1. MnZrSe4 in C2/m, no. 12, T = 600 K: r²SCAN+rVV10 κ-weighted median phonon group velocity for transport along the least conductive direction 1.2 km s⁻¹, median relaxation time τ of the heat carriers in the most thermally resistive direction 19 ps
2. BaCuCrTe3 in P21/m, at 300 K: r²SCAN+rVV10 median velocity of phonons carrying heat along the best-conducting direction 1.3 km s⁻¹, median τ_ph (heat carriers, highest-κ direction) 9.7 ps
3. GeS in P3m1, no. 156, T = 600 K: r²SCAN+rVV10 κ-weighted median phonon group velocity for transport along the least conductive direction 1.2 km s⁻¹, median relaxation time τ of the heat carriers in the most thermally resistive direction 5.0 ps
4. Sr2AlO3F in P4/nmm, no. 129, T = 300 K: r²SCAN median velocity of phonons carrying heat along the best-conducting direction 2.8 km s⁻¹, median τ_ph (heat carriers, highest-κ direction) 5.4 ps
5. K2PdS2 in Immm, no. 71, T = 600 K: r²SCAN κ-weighted median phonon group velocity for transport along the least conductive direction 1.7 km s⁻¹, median relaxation time τ of the heat carriers in the most thermally resistive direction 3.7 ps
6. tetragonal As2O5, T = 300 K: r²SCAN κ-weighted median phonon group velocity for transport along the least conductive direction 2.4 km s⁻¹, median relaxation time τ of the heat carriers in the most thermally resistive direction 6.8 ps
7. Mg2Ga2Se4S in P-3m1, at 300 K: r²SCAN+rVV10 median velocity of phonons carrying heat along the best-conducting direction 1.9 km s⁻¹, median τ_ph (heat carriers, highest-κ direction) 13 ps
8. Sc2SiO5 in I41/amd, no. 141, T = 600 K: r²SCAN median velocity of phonons carrying heat along the best-conducting direction 3.4 km s⁻¹, median τ_ph (heat carriers, highest-κ direction) 1.4 ps
9. La2Fe2O3S2 in I4/mmm, no. 139, T = 300 K: r²SCAN κ-weighted median phonon group velocity for transport along the least conductive direction 1.8 km s⁻¹, median relaxation time τ of the heat carriers in the most thermally resistive direction 17 ps
10. NaSmSe2 in R-3m, at 300 K: r²SCAN+rVV10 median velocity of phonons carrying heat along the best-conducting direction 1.5 km s⁻¹, median τ_ph (heat carriers, highest-κ direction) 11 ps
11. YBi2O4Br in P4/mmm, at 300 K: r²SCAN median velocity of phonons carrying heat along the best-conducting direction 2.0 km s⁻¹, median τ_ph (heat carriers, highest-κ direction) 15 ps
12. KMgAs in P4/nmm, no. 129, T = 600 K: r²SCAN+rVV10 median velocity of phonons carrying heat along the best-conducting direction 2.0 km s⁻¹, median τ_ph (heat carriers, highest-κ direction) 4.0 ps